BiCuMo2O8 (bismuth copper molybdenum oxide) (space group P1, no. 1) | r2SCAN (remark: signs depend on the cell's orientation) | piezoelectric strain coefficient (d31): 2.8 pC/N | piezoelectric strain coefficient (d32): 6.5 pC/N | piezoelectric strain coefficient (d33): -18.0 pC/N | piezoelectric strain coefficient (d34): -2.4 pC/N | piezoelectric strain coefficient (d35): -16.7 pC/N | piezoelectric strain coefficient (d36): -5.4 pC/N
GdCu2O4 (gadolinium copper oxide) (space group C2/c, no. 15) | r2SCAN | mean phonon frequency (Gd): 135 cm-1 | mean phonon frequency (Cu): 250 cm-1 | mean phonon frequency (O): 437 cm-1
BeAl2S4 (beryllium aluminum sulfide) (space group I-42m, no. 121) | r2SCAN (remark: without LO-TO splitting) | highest zone-center phonon: 530 cm-1
AlSe (space group P63/mmc), at 300 K | r²SCAN+rVV10 | lattice thermal conductivity within one 100 nm grain (a): 16 W/(m K) | lattice thermal conductivity within one 100 nm grain (b): 16 W/(m K) | lattice thermal conductivity within one 100 nm grain (c): 0.91 W/(m K)